Relaxed structures from a DFT study of these cases:
- a 2-atom Nb cluster on α-cristobalite SiO2(101) with 2.4 OSiMe3 and 2.4 OH per nm²
- a single Nb adatom on α-cristobalite SiO2(101) with 2.4 OSiMe3 and 2.4 OH per nm²
- a 3-atom Nb cluster on α-cristobalite SiO2(101) with 2.4 OSiMe3 and 2.4 OH per nm²
- a 4-atom Nb cluster on α-cristobalite SiO2(101) with 2.4 OSiMe3 and 2.4 OH per nm²
- a 5-atom Nb cluster on α-cristobalite SiO2(101) with 2.4 OSiMe3 and 2.4 OH per nm²
- a 6-atom Nb cluster on α-cristobalite SiO2(101) with 2.4 OSiMe3 and 2.4 OH per nm²

They can include metastable forms and reference structures, such as a clean host or a free molecule. Learned potentials proposed many of the starting structures, and made any amorphous part.

A slab (C12H48Nb4O64Si36, net moment 2 μB), relaxed in PBEsol with the first 40 atoms held:
164
Lattice="12.8567 0 0 -2.0524 12.6918 0 0 0 30.6" pbc="T T F"
H 7.08 2.814 2
H 3.353 5.987 2
H -0.375 9.16 2
H 8.755 12.333 2
H 1.73 0.184 2.474
H 10.859 3.357 2.474
H 7.132 6.53 2.474
H 3.405 9.703 2.474
O 5.86 1.102 3.332
O 2.133 4.275 3.332
O 11.262 7.448 3.332
O 7.535 10.621 3.332
Si 6.589 2.542 3.355
Si 2.862 5.715 3.355
Si -0.866 8.888 3.355
Si 8.264 12.061 3.355
Si 2.254 0.294 3.843
O 9.266 0.518 3.774
Si 11.383 3.467 3.843
O 5.539 3.691 3.774
Si 7.656 6.64 3.843
O 1.812 6.864 3.774
Si 3.929 9.813 3.843
O 10.942 10.037 3.774
O 0 2.816 3.898
O 9.129 5.989 3.898
O 5.402 9.162 3.898
O 1.675 12.335 3.898
Si 5.232 0.017 4.345
O 2.383 1.84 4.29
Si 1.505 3.19 4.345
O 11.512 5.013 4.29
Si 10.634 6.363 4.345
O 7.785 8.186 4.29
Si 6.907 9.536 4.345
O 4.058 11.358 4.29
O 7.806 2.577 4.414
O 4.078 5.75 4.414
O 0.351 8.923 4.414
O 9.48 12.096 4.414
Si 1.652 8.069 4.839
Si 9.107 1.717 4.86
O 10.409 2.678 4.884
Si 5.373 4.89 4.866
O 6.688 5.841 4.882
O 2.96 9.026 4.884
Si 10.779 11.236 4.857
O -0.762 12.181 4.88
O 1.506 3.81 5.85
O 10.739 6.974 5.844
O 6.994 10.166 5.843
O 5.24 0.617 5.871
O 1.433 7.478 6.326
O 10.562 10.594 6.332
O 8.887 1.129 6.36
O 5.131 4.339 6.375
O 5.685 8.323 7.163
O 9.524 5.14 7.278
Si 10.214 6.609 7.326
Si 6.431 9.752 7.298
Si 4.814 0.359 7.417
Si 1.104 3.511 7.404
O 0.541 2.02 7.528
O 1.974 11.632 7.482
O 11.168 0.758 7.699
O 9.109 7.73 7.725
Si 9.639 1.21 7.801
O 7.292 3.813 7.753
Si 5.812 4.453 7.848
O 3.567 6.909 7.805
Si 2.112 7.611 7.782
O -0.157 10.001 7.801
Si -1.616 10.749 7.797
O 5.351 10.855 7.79
O 0.04 4.651 7.896
O 3.81 1.487 7.987
O -1.39 12.294 8.194
O 2.426 3.722 8.334
Si 8.767 4.148 8.32
Si 5.055 7.332 8.289
O 2.291 9.159 8.265
Si 1.31 10.449 8.341
O 6.137 0.355 8.38
O 9.546 2.725 8.416
O 5.956 5.991 8.362
O 11.382 6.684 8.446
O 7.589 9.708 8.435
Si 12.533 1.116 8.649
O 8.799 0.215 8.83
O 1.148 6.886 8.84
Si 8.918 8.882 8.847
O 10.21 9.924 8.825
Si 5.315 12.093 8.833
Si -0.133 5.888 8.92
Si 3.582 2.779 8.954
O 4.962 3.64 8.958
H 11.055 2.847 9.381
O 11.964 2.561 9.621
O 8.774 4.761 9.826
O 5.064 8.013 9.771
H 4.865 8.964 9.836
H 8.692 5.727 9.927
O 1.203 10.977 9.914
O 8.865 8.126 10.28
O 5.124 11.488 10.328
Nb -0.832 12.461 10.367
O 3.227 2.352 10.467
O -0.236 5.585 10.515
H 0.853 10.273 10.512
H 2.906 6.427 10.888
H 1.431 8.526 10.899
H -0.368 8.585 10.931
Nb 10.203 10.915 10.876
Nb 8.204 12.281 10.889
Nb 12.072 0.991 11.144
H 5.464 1.2 11.316
H 7.168 1.717 11.371
C 0.534 8.256 11.48
H 0.505 3.317 11.646
H 2.57 4.855 11.639
C 2.395 5.936 11.731
Si 0.588 6.391 11.733
C 6.412 1.08 11.862
Si 8.698 8.101 11.949
H 6.6 9.392 11.853
Si 4.961 12.023 11.911
H 1.479 12.417 11.891
Si 2.7 2.11 12.024
H 10.034 5.981 12.057
H 6.284 7.66 12.096
H 8.295 5.658 12.201
H 2.881 10.692 12.165
H 10.954 9.248 12.318
H -0.374 12.355 12.312
C 2.686 0.257 12.358
C 6.938 8.495 12.395
H 0.562 8.783 12.449
C 1.06 2.895 12.503
C 9.093 6.362 12.485
H 4.925 3.107 12.649
H 7.29 11.176 12.634
H 9.235 0.315 12.68
H 2.881 6.284 12.659
C 3.818 10.804 12.733
C 9.929 9.28 12.761
H 4.299 9.815 12.801
H 9.529 10.353 12.824
C 6.603 12.044 12.826
H 6.277 1.463 12.886
H 0.434 2.124 13.006
C 3.963 2.94 13.152
H 1.221 3.703 13.239
C -0.279 5.994 13.341
H -0.661 4.963 13.37
H 2.819 0.144 13.45
H 3.587 3.919 13.488
H 11.725 6.674 13.499
H 6.823 8.669 13.477
H 9.183 6.327 13.584
H 10.087 9.001 13.818
H 3.563 11.126 13.756
H 6.427 12.022 13.917
H 4.152 2.332 14.053
H 0.414 6.128 14.188

A slab (C12H48Nb4O64Si36, net moment 2 μB), relaxed in rev-vdW-DF2 with the first 40 atoms held:
164
Lattice="12.8567 0 0 -2.0524 12.6918 0 0 0 30.6" pbc="T T F"
H 7.08 2.814 2
H 3.353 5.987 2
H -0.375 9.16 2
H 8.755 12.333 2
H 1.73 0.184 2.474
H 10.859 3.357 2.474
H 7.132 6.53 2.474
H 3.405 9.703 2.474
O 5.86 1.102 3.332
O 2.133 4.275 3.332
O 11.262 7.448 3.332
O 7.535 10.621 3.332
Si 6.589 2.542 3.355
Si 2.862 5.715 3.355
Si -0.866 8.888 3.355
Si 8.264 12.061 3.355
Si 2.254 0.294 3.843
O 9.266 0.518 3.774
Si 11.383 3.467 3.843
O 5.539 3.691 3.774
Si 7.656 6.64 3.843
O 1.812 6.864 3.774
Si 3.929 9.813 3.843
O 10.942 10.037 3.774
O 0 2.816 3.898
O 9.129 5.989 3.898
O 5.402 9.162 3.898
O 1.675 12.335 3.898
Si 5.232 0.017 4.345
O 2.383 1.84 4.29
Si 1.505 3.19 4.345
O 11.512 5.013 4.29
Si 10.634 6.363 4.345
O 7.785 8.186 4.29
Si 6.907 9.536 4.345
O 4.058 11.358 4.29
O 7.806 2.577 4.414
O 4.078 5.75 4.414
O 0.351 8.923 4.414
O 9.48 12.096 4.414
Si 1.65 8.065 4.847
Si 9.105 1.712 4.867
O 10.41 2.677 4.894
Si 5.371 4.886 4.871
O 6.69 5.839 4.893
O 2.961 9.025 4.893
Si 10.777 11.232 4.864
O -0.761 12.179 4.89
O 10.74 6.985 5.845
O 7.015 10.158 5.847
O 5.24 0.631 5.873
O 1.513 3.811 5.854
O 1.431 7.446 6.326
O 10.553 10.568 6.332
O 8.89 1.089 6.357
O 5.111 4.321 6.375
O 9.525 5.117 7.242
O 5.692 8.296 7.158
Si 10.199 6.597 7.318
Si 6.428 9.736 7.292
Si 4.788 0.34 7.412
Si 1.091 3.495 7.404
O 1.956 11.599 7.415
O 0.531 1.995 7.507
O 11.166 0.692 7.737
O 7.292 3.764 7.713
O 9.072 7.702 7.723
O 5.328 10.843 7.737
Si 9.636 1.164 7.806
Si 5.816 4.418 7.841
O 3.576 6.861 7.806
Si 2.119 7.567 7.783
O -0.157 9.946 7.81
Si -1.618 10.703 7.798
O 0.009 4.631 7.885
O 3.772 1.453 8.006
O 2.311 9.124 8.249
O -1.386 12.243 8.215
Si 8.771 4.108 8.279
Si 5.068 7.297 8.286
Si 1.324 10.416 8.308
O 6.094 0.317 8.406
O 9.563 2.695 8.387
O 2.402 3.703 8.362
O 5.982 5.958 8.358
O 11.359 6.676 8.453
O 7.571 9.7 8.454
Si 12.546 1.095 8.659
O 8.767 0.189 8.835
O 1.143 6.85 8.843
O 10.204 9.886 8.836
Si 5.29 12.052 8.818
Si -0.155 5.867 8.92
Si 8.9 8.855 8.852
Si 3.57 2.759 8.972
O 4.963 3.609 8.957
H 11.094 2.876 9.406
O 11.988 2.55 9.637
O 8.77 4.731 9.786
O 5.074 7.981 9.772
H 8.633 5.691 9.875
H 4.862 8.93 9.852
O 1.257 10.974 9.878
O 8.841 8.11 10.292
O 5.121 11.377 10.291
Nb -0.82 12.453 10.398
O 3.232 2.353 10.497
O -0.263 5.556 10.516
H 0.941 10.279 10.497
H -0.316 8.532 10.931
Nb 10.213 10.905 10.921
H 2.985 6.502 11.027
H 1.479 8.49 10.952
Nb 8.202 12.252 10.961
Nb 12.074 0.979 11.189
H 5.469 1.089 11.174
H 2.541 4.805 11.249
H 7.164 1.571 11.42
C 0.571 8.203 11.502
C 2.412 5.813 11.666
Si 0.608 6.328 11.73
C 6.349 0.939 11.815
H 0.584 3.274 11.81
H 6.53 9.177 11.904
Si 4.877 11.869 11.879
H 1.571 12.431 11.886
H 10.086 5.885 11.959
Si 8.694 7.975 11.961
H 2.795 10.516 11.996
Si 2.819 2.13 12.094
H 6.295 7.44 12.146
H 8.364 5.51 12.161
C 2.823 0.271 12.419
C 9.153 6.227 12.431
C 6.919 8.299 12.435
H 10.928 9.114 12.4
H -0.235 12.405 12.375
H 0.566 8.72 12.475
C 1.176 2.868 12.644
H 5 3.305 12.569
C 3.696 10.622 12.615
H 2.867 5.831 12.668
H 4.18 9.634 12.683
H 7.19 11.058 12.686
H 9.056 0.168 12.829
H 6.12 1.304 12.825
C 9.903 9.147 12.826
H 9.523 10.213 12.896
C 6.466 11.879 12.896
H 0.584 2.084 13.155
C 4.126 2.993 13.156
H 1.341 3.677 13.374
H -0.687 4.944 13.389
C -0.236 5.945 13.362
H 3.014 0.12 13.498
H 9.286 6.173 13.524
H 6.814 8.461 13.52
H 3.697 3.892 13.621
H -1.03 6.68 13.557
H 3.385 10.916 13.629
H 10.03 8.841 13.879
H 4.478 2.342 13.972
H 6.224 11.78 13.969
H 0.49 6.018 14.188

A slab (C12H48Nb4O64Si36, net moment 2 μB), relaxed in PBEsol with the first 40 atoms held:
164
Lattice="12.8567 0 0 -2.0524 12.6918 0 0 0 30.6" pbc="T T F"
H 7.08 2.814 2
H 3.353 5.987 2
H -0.375 9.16 2
H 8.755 12.333 2
H 1.73 0.184 2.474
H 10.859 3.357 2.474
H 7.132 6.53 2.474
H 3.405 9.703 2.474
O 5.86 1.102 3.332
O 2.133 4.275 3.332
O 11.262 7.448 3.332
O 7.535 10.621 3.332
Si 6.589 2.542 3.355
Si 2.862 5.715 3.355
Si -0.866 8.888 3.355
Si 8.264 12.061 3.355
Si 2.254 0.294 3.843
O 9.266 0.518 3.774
Si 11.383 3.467 3.843
O 5.539 3.691 3.774
Si 7.656 6.64 3.843
O 1.812 6.864 3.774
Si 3.929 9.813 3.843
O 10.942 10.037 3.774
O 0 2.816 3.898
O 9.129 5.989 3.898
O 5.402 9.162 3.898
O 1.675 12.335 3.898
Si 5.232 0.017 4.345
O 2.383 1.84 4.29
Si 1.505 3.19 4.345
O 11.512 5.013 4.29
Si 10.634 6.363 4.345
O 7.785 8.186 4.29
Si 6.907 9.536 4.345
O 4.058 11.358 4.29
O 7.806 2.577 4.414
O 4.078 5.75 4.414
O 0.351 8.923 4.414
O 9.48 12.096 4.414
Si 1.65 8.071 4.842
Si 10.775 11.227 4.848
Si 9.113 1.72 4.858
O 10.41 2.687 4.88
Si 5.378 4.891 4.859
O 6.687 5.848 4.884
O 2.963 9.02 4.882
O -0.772 12.183 4.882
O 5.266 0.652 5.849
O 10.706 7.013 5.834
O 6.975 10.18 5.84
O 1.473 3.759 5.882
O 1.426 7.492 6.334
O 10.57 10.477 6.279
O 8.961 1.131 6.359
O 5.176 4.317 6.366
O 6.025 8.268 7.328
O 2.121 11.486 7.305
Si 4.879 0.248 7.376
O 9.705 5.175 7.378
Si 10.368 6.65 7.373
Si 6.609 9.776 7.365
Si 1.185 3.42 7.456
O 3.731 7 7.513
O 11.244 0.718 7.741
O 0.615 1.944 7.65
O 7.437 3.868 7.661
Si 2.24 7.591 7.728
O -0.029 9.961 7.679
Si -1.504 10.642 7.682
Si 9.725 1.22 7.796
Si 5.915 4.385 7.81
O 3.816 1.292 8.02
O 9.3 7.717 7.963
O 5.487 10.78 7.963
O 0.127 4.486 8.11
O -1.357 12.176 8.082
O 6.202 0.29 8.317
O 2.583 3.619 8.285
Si 8.893 4.138 8.323
O 11.689 6.74 8.305
Si 5.141 7.282 8.263
O 2.359 9.099 8.324
O 7.893 9.885 8.346
Si 1.409 10.426 8.311
O 9.7 2.743 8.386
O 5.945 5.887 8.431
Si 12.664 0.871 8.658
O 8.836 0.303 8.816
O 1.455 6.689 8.81
Si 3.717 2.644 8.898
O 5.14 3.425 8.864
Si 0.058 5.88 8.937
Si 9.104 8.995 8.942
O 10.467 9.929 8.901
Si 5.41 12.125 8.875
H 11.623 3.083 9.674
O 4.917 7.878 9.763
H 4.483 8.748 9.816
O 1.334 10.966 9.837
O 12.06 2.242 9.921
O 8.819 4.659 9.866
H 8.522 5.57 10.027
H 0.712 11.704 10.096
H -0.135 8.802 10.328
O 8.828 8.48 10.437
O 5.206 11.718 10.43
O 3.368 2.298 10.474
O -0.165 5.68 10.534
Nb 10.902 11.773 10.487
Nb 1.074 1.572 11.006
H 6.506 1.92 11.047
H 8.274 2.043 10.955
H 11.143 8.352 11.033
Nb 11.194 0.583 11.082
H 4.362 5.288 11.054
H 2.414 7.474 11.117
C -0.637 8.439 11.239
H 5.722 4.211 11.461
C 7.441 1.665 11.572
H 7.969 11.639 11.575
H 1.388 4.329 11.726
H 6.349 9.786 11.659
C 4.721 4.542 11.778
Si 0.11 6.814 11.76
H 5.878 8.087 11.832
Si 5.552 12.52 11.855
Si 3.575 3.087 11.972
H 7.548 5.938 11.967
C 1.929 7.123 12.041
Si 8.327 8.304 12.023
H -0.485 9.211 12.015
H 9.328 5.993 12.125
C 6.563 8.86 12.213
C 1.849 3.632 12.445
H 2.487 6.25 12.405
C 8.389 6.482 12.429
C 7.323 12.147 12.389
H 7.467 2.222 12.524
H 1.089 2.804 12.717
H 9.708 10.27 12.72
Nb 0.266 0.268 12.794
H 4.823 5.044 12.756
H 2.025 7.925 12.792
H 3.337 11.903 12.773
H 9.901 0.337 12.855
H 5.294 1.665 13.084
C 9.468 9.264 13.142
C 4.379 11.821 13.118
H 3.64 0.974 13.231
C 4.233 1.904 13.242
H 11.079 6.101 13.232
H 7.345 11.383 13.183
C -0.68 6.12 13.3
H 10.421 8.74 13.312
H 6.34 9.031 13.28
H 4.601 10.752 13.272
H 1.92 4.158 13.414
H -0.338 5.09 13.489
H 8.288 6.352 13.52
H 8.988 9.419 14.123
H 4.465 12.333 14.089
H 4.13 2.362 14.241
H -0.407 6.736 14.173

A slab (C12H48Nb4O64Si36), relaxed in rev-vdW-DF2 with the first 40 atoms held:
164
Lattice="12.8567 0 0 -2.0524 12.6918 0 0 0 30.6" pbc="T T F"
H 7.08 2.814 2
H 3.353 5.987 2
H -0.375 9.16 2
H 8.755 12.333 2
H 1.73 0.184 2.474
H 10.859 3.357 2.474
H 7.132 6.53 2.474
H 3.405 9.703 2.474
O 5.86 1.102 3.332
O 2.133 4.275 3.332
O 11.262 7.448 3.332
O 7.535 10.621 3.332
Si 6.589 2.542 3.355
Si 2.862 5.715 3.355
Si -0.866 8.888 3.355
Si 8.264 12.061 3.355
Si 2.254 0.294 3.843
O 9.266 0.518 3.774
Si 11.383 3.467 3.843
O 5.539 3.691 3.774
Si 7.656 6.64 3.843
O 1.812 6.864 3.774
Si 3.929 9.813 3.843
O 10.942 10.037 3.774
O 0 2.816 3.898
O 9.129 5.989 3.898
O 5.402 9.162 3.898
O 1.675 12.335 3.898
Si 5.232 0.017 4.345
O 2.383 1.84 4.29
Si 1.505 3.19 4.345
O 11.512 5.013 4.29
Si 10.634 6.363 4.345
O 7.785 8.186 4.29
Si 6.907 9.536 4.345
O 4.058 11.358 4.29
O 7.806 2.577 4.414
O 4.078 5.75 4.414
O 0.351 8.923 4.414
O 9.48 12.096 4.414
Si 1.649 8.067 4.85
Si 9.114 1.713 4.867
O 10.409 2.691 4.889
Si 5.376 4.888 4.866
O 6.688 5.846 4.895
O 2.965 9.018 4.893
Si 10.775 11.227 4.863
O -0.764 12.179 4.889
O 1.499 3.89 5.826
O 10.672 7.006 5.845
O 5.233 0.643 5.859
O 6.97 10.161 5.851
O 1.406 7.478 6.339
O 10.557 10.526 6.318
O 8.985 1.073 6.35
O 5.169 4.284 6.367
O 0.424 1.949 7.196
Si 1.037 3.432 7.322
O 9.508 5.193 7.335
O 5.905 8.257 7.311
O 2.051 11.437 7.288
Si 4.788 0.217 7.365
Si 10.232 6.647 7.365
Si 6.512 9.766 7.355
O 3.653 6.911 7.626
Si 9.704 1.171 7.821
O 7.353 3.729 7.809
Si 5.852 4.327 7.843
Si 2.161 7.534 7.77
O -0.119 9.934 7.791
Si -1.576 10.676 7.764
O 11.199 0.576 7.891
O 9.188 7.762 7.925
O 5.368 10.802 7.868
O 3.679 1.245 7.985
O -0.029 4.461 8.017
O -1.313 12.215 8.146
O 9.735 2.724 8.305
O 2.356 3.528 8.296
Si 8.863 4.078 8.333
Si 5.101 7.239 8.29
Si 1.358 10.388 8.33
O 6.075 0.291 8.357
O 5.932 5.848 8.435
O 11.517 6.694 8.359
O 2.291 9.048 8.371
O 7.735 9.883 8.416
Si -0.109 0.966 8.474
O 8.722 0.309 8.804
O 1.304 6.64 8.807
Si 5.314 12.112 8.835
Si 3.548 2.597 8.86
O 4.948 3.418 8.858
Si -0.094 5.813 8.917
O 10.323 9.991 8.924
Si 8.999 9.011 8.951
O 4.948 7.834 9.805
O 8.878 4.601 9.882
H 4.504 8.695 9.898
O 1.338 10.991 9.852
H 0.718 11.727 10.042
H 8.411 5.43 10.075
H -0.208 8.733 10.302
O 3.117 2.238 10.435
O 5.118 11.626 10.376
O -0.271 5.583 10.527
O 8.738 8.483 10.452
H 6.127 1.822 10.824
Nb 0.707 1.868 10.808
H 7.896 1.955 10.811
Nb 10.625 12.142 10.847
O 11.678 2.806 10.918
H 4.226 5.206 10.921
H 11.048 8.289 10.933
H 2.423 6.732 11.234
C -0.746 8.367 11.188
H 11.674 3.703 11.306
C 7.035 1.615 11.41
H 5.583 4.166 11.414
H 6.276 9.819 11.498
H 7.147 5.973 11.592
C 4.571 4.497 11.686
Si -0.031 6.744 11.747
H 1.262 4.378 11.772
H 7.663 12.066 11.802
Si 5.184 12.487 11.804
Si 3.411 3.058 11.922
Nb 11.14 1.04 11.975
Si 8.138 8.225 11.997
H -0.638 9.132 11.976
H 8.841 5.792 12.147
C 1.801 7.024 12.091
H 5.662 8.253 12.051
C 6.449 9.001 12.21
H 7.017 2.233 12.321
C 7.921 6.383 12.26
H 1.964 8.101 12.254
C 1.713 3.638 12.447
H 2.895 11.776 12.426
H 4.634 5.045 12.641
C 6.902 12.327 12.596
H 0.995 2.773 12.718
C 3.888 11.706 12.896
Nb 0.339 0.334 13.031
H 2.165 6.49 12.978
H 4.125 10.638 13.014
H 9.177 0.593 13.121
H 5.076 1.621 13.127
H 10.869 5.935 13.066
H 9.564 9.977 13.069
H 3.422 0.949 13.219
C 4.017 1.876 13.225
C -0.909 6.046 13.248
H 6.349 9.396 13.233
H 7.556 6.231 13.289
H 10.26 8.36 13.314
C 9.315 8.917 13.265
H 1.822 4.111 13.438
H 6.987 11.538 13.353
H -0.512 5.059 13.532
H 3.836 12.158 13.897
H -0.784 6.716 14.113
H 3.872 2.354 14.208
H 8.839 8.857 14.258

A slab (C12H48Nb5O64Si36, net moment 1 μB), relaxed in r2SCAN+rVV10 with the first 40 atoms held:
165
Lattice="12.8567 0 0 -2.0524 12.6918 0 0 0 30.6" pbc="T T F"
H 7.08 2.814 2
H 3.353 5.987 2
H -0.375 9.16 2
H 8.755 12.333 2
H 1.73 0.184 2.474
H 10.859 3.357 2.474
H 7.132 6.53 2.474
H 3.405 9.703 2.474
O 5.86 1.102 3.332
O 2.133 4.275 3.332
O 11.262 7.448 3.332
O 7.535 10.621 3.332
Si 6.589 2.542 3.355
Si 2.862 5.715 3.355
Si -0.866 8.888 3.355
Si 8.264 12.061 3.355
Si 2.254 0.294 3.843
O 9.266 0.518 3.774
Si 11.383 3.467 3.843
O 5.539 3.691 3.774
Si 7.656 6.64 3.843
O 1.812 6.864 3.774
Si 3.929 9.813 3.843
O 10.942 10.037 3.774
O 0 2.816 3.898
O 9.129 5.989 3.898
O 5.402 9.162 3.898
O 1.675 12.335 3.898
Si 5.232 0.017 4.345
O 2.383 1.84 4.29
Si 1.505 3.19 4.345
O 11.512 5.013 4.29
Si 10.634 6.363 4.345
O 7.785 8.186 4.29
Si 6.907 9.536 4.345
O 4.058 11.358 4.29
O 7.806 2.577 4.414
O 4.078 5.75 4.414
O 0.351 8.923 4.414
O 9.48 12.096 4.414
Si 9.104 1.722 4.836
Si 5.377 4.893 4.846
Si 1.649 8.07 4.838
O 10.41 2.672 4.866
O 6.682 5.845 4.864
O 2.957 9.016 4.864
Si 10.778 11.236 4.854
O -0.775 12.19 4.864
O 5.261 0.643 5.832
O 10.67 6.993 5.831
O 6.951 10.147 5.845
O 1.515 3.794 5.854
O 8.89 1.121 6.313
O 5.183 4.303 6.335
O 1.433 7.489 6.322
O 10.583 10.644 6.343
O 9.593 5.081 7.247
O 5.864 8.229 7.247
O 2.069 11.43 7.226
Si 4.798 0.203 7.311
O 0.439 1.913 7.319
Si 10.231 6.566 7.323
Si 6.496 9.713 7.332
Si 1.096 3.387 7.363
O 11.075 0.567 7.714
O 3.627 6.945 7.687
Si 9.579 1.162 7.768
O 7.364 3.776 7.755
Si 5.854 4.337 7.805
Si 2.136 7.548 7.771
O -0.131 10.085 7.803
Si -1.632 10.68 7.83
O 3.703 1.244 7.873
O 9.124 7.6 7.879
O 5.372 10.736 7.884
O 0.01 4.424 7.968
O 6.074 0.242 8.295
Si 12.54 0.89 8.323
O 9.67 2.674 8.341
O 2.382 3.443 8.34
Si 8.863 4.073 8.285
O 11.512 6.628 8.299
Si 5.1 7.241 8.279
Si 1.368 10.435 8.301
O 5.904 5.846 8.394
O 2.215 9.057 8.352
O 7.733 9.763 8.365
O -1.538 12.198 8.387
O 8.682 0.245 8.739
Si 3.616 2.531 8.847
O 4.976 3.401 8.778
O 1.265 6.636 8.763
O 10.311 9.784 8.811
Si 5.273 12.058 8.812
Si -0.095 5.771 8.857
Si 8.98 8.868 8.88
O 12.481 1.468 9.835
O 8.913 4.662 9.791
O 5.058 7.862 9.777
O 1.417 11.066 9.793
H 4.688 8.742 9.901
H 0.989 11.914 9.949
H 11.948 2.246 10.024
H 8.416 5.458 9.999
O 3.389 2.016 10.355
O -0.299 5.445 10.421
O 8.736 8.335 10.367
H 0.003 8.564 10.443
O 5.068 11.642 10.352
H 7.628 2.078 10.556
H 11.165 8.248 10.826
H 5.932 1.716 10.894
H 3.875 5.007 11.112
C -0.678 8.194 11.216
H 7.776 12.148 11.154
C 6.945 1.648 11.293
H 6.817 6.079 11.321
H 6.475 9.929 11.315
H 0.921 3.601 11.425
H 5.273 4.063 11.631
H 2.259 6.89 11.552
Si -0.167 6.484 11.72
Si 5.362 12.585 11.696
Si 3.241 2.713 11.859
C 4.228 4.29 11.857
Si 8.088 8.124 11.882
C 7.225 12.561 12.003
H 9.635 0.919 12.088
H 8.36 5.612 12.086
C 7.556 6.351 12.082
H -0.603 8.884 12.06
C 6.593 9.206 12.121
H 0.911 2.006 12.197
H 7.011 2.274 12.191
C 1.422 2.988 12.177
H 5.681 8.61 12.166
C 1.578 6.581 12.349
H 10.544 5.667 12.706
H 4.2 4.784 12.832
H 1.947 5.645 12.765
H 3.349 11.769 12.838
H 7.517 11.933 12.862
H 3.393 0.549 13.039
H 11.973 4.636 13.034
C 11.593 5.678 13.005
H 7.048 6.261 13.048
H 9.671 9.649 13.005
H 1.305 3.518 13.139
H 1.631 7.338 13.136
H 10.251 7.988 13.141
C 9.357 8.609 13.149
H 6.686 9.752 13.062
C 4.406 11.849 13.099
H 4.926 1.432 13.168
C 3.842 1.538 13.159
H 4.767 10.848 13.335
H 11.7 6.148 13.988
H 4.493 12.462 14
H 3.544 1.903 14.147
H 8.912 8.544 14.146
Nb 10.299 0.998 14.219
Nb -0.024 1.995 14.438
Nb 10.413 12.536 14.452
Nb 8.886 2.842 14.738
Nb 10.94 3.608 14.795
